rhombohedral RbBe<sub>2</sub>(BO<sub>3</sub>)F<sub>2</sub> in R32, no. 155
functional: DFT (r2SCAN)
one-dimensional r.m.s. amplitude of vibration of rubidium atoms at 0 K: 0.054 Å
one-dimensional r.m.s. amplitude of vibration of beryllium atoms at 0 K: 0.060 Å
one-dimensional r.m.s. amplitude of vibration of boron atoms at 0 K: 0.053 Å
one-dimensional r.m.s. amplitude of vibration of oxygen atoms at 0 K: 0.058 Å
one-dimensional r.m.s. amplitude of vibration of fluorine atoms at 0 K: 0.070 Å

Dy3ReO7 in C2221
functional: DFT (r2SCAN)
one-dimensional r.m.s. amplitude of vibration of dysprosium atoms at 0 K: 0.030 Å
one-dimensional r.m.s. amplitude of vibration of rhenium atoms at 0 K: 0.026 Å
one-dimensional r.m.s. amplitude of vibration of oxygen atoms at 0 K: 0.056 Å

spinel CdAl2S4 in Fd-3m, holes
functional: HSE06+SOC
peak τ-scaled power factor σS²/τ at 300 K: 39 ×10¹⁰ W/(m K² s)
peak τ-scaled power factor σS²/τ at 600 K: 68 ×10¹⁰ W/(m K² s)
peak τ-scaled power factor σS²/τ at 900 K: 85 ×10¹⁰ W/(m K² s)

tetragonal TlAlSe<sub>2</sub> in I4/mcm, no. 140
functional: r²SCAN+SOC
remark: The undoped crystal's own electrons and holes change the coefficient by 10 μV/K or more up to 10¹⁸ per cm³ at 600 K and up to 10¹⁹ at 900 K, and the second set's often at heavier doping and lower temperature too. Those values hang on the gap, and on giving electrons and holes the same relaxation time. r2SCAN usually makes a gap too narrow. HSE06 gives these bands a gap of 0.79 eV
thermoelectric power of the undoped crystal at 600 K: -166 uV/K
thermoelectric power of the undoped crystal at 900 K: -135 uV/K